DFT results

## cubic Y2O3 (Ia-3), Si on Y's site next to a vacancy of O, charge +2, C1 symmetry, local vibrational mode: the 4th highest of 4, mostly of atoms other than the defect's Si
r²SCAN results
remark: its lab check passed, but had no case like this
isotopic shift Δν in the harmonic approximation (³⁰Si relative to ²⁸Si at the Si atom of the defect): -2.6 cm-1

## hexagonal GaN, Nᵢ-B(Ga), charge -1, Cs symmetry, local vibrational mode: the 9th highest of 10, in a phonon gap
r²SCAN results
remark: its lab check passed, but had no case like this
change in harmonic wavenumber when the defect's boron-11 atom is replaced by boron-10: 1.4 cm-1
Δω_harm (¹⁴N → ¹⁵N at the defect N): -0.6 cm-1
harmonic ¹⁴N → ¹⁵N isotope shift for an N atom 1.65 Å from the defect B atom: -6.1 cm-1

## 4H-SiC (P6₃mc), Si(C)-Si(C), 4H polytype, charge +1, Cs symmetry, local vibrational mode: the 3rd highest of 3, in a phonon gap
r²SCAN results
remark: its lab check passed, but had no case like this
isotopic shift Δν in the harmonic approximation (³⁰Si relative to ²⁸Si at the Si atom of the defect): -4.5 cm-1
harmonic isotope shift for ²⁸Si → ³⁰Si at a nearby Si atom: -5.9 cm-1

## A-La₂O₃, Si(La)-N(O), charge 0, at a 4-fold site of O, C1 but nearly Cs symmetry, local vibrational mode: the 3rd highest of 5
r²SCAN results
remark: its lab check passed, but had no case like this
isotopic shift Δν in the harmonic approximation (³⁰Si relative to ²⁸Si at the Si atom of the defect): -2.6 cm-1
Δω_harm (¹⁴N → ¹⁵N at the defect N): -2.3 cm-1

## α-Al₂O₃ (R3̄c), Si(Al)-C(O), charge +2, C1 symmetry, local vibrational mode: the only one, shared by the defect's C and Si
r²SCAN results
remark: its lab check passed, but had no case like this
harmonic vibrational frequency shift on substituting ¹³C for the defect's ¹²C: -23.2 cm-1
isotopic shift Δν in the harmonic approximation (³⁰Si relative to ²⁸Si at the Si atom of the defect): -5.2 cm-1